First-principles data

crystal; space group; method; result
Sn3InBa4; Pmm2; r²SCAN; "number of 5s electrons per tin atom in filled states 1.6; centroid of the occupied Sn 5s PDOS (E_F = 0) -6.90 eV; number of 5p electrons per tin atom in filled states 3.6; centroid of the occupied Sn 5p PDOS (E_F = 0) -1.57 eV"
FeAcSbO6; P-31c; r2SCAN+U; "mean Fe Bader volume 7.0 Å^3; mean Ac Bader volume 22.6 Å^3; mean Sb Bader volume 9.0 Å^3; mean O Bader volume 14.7 Å^3"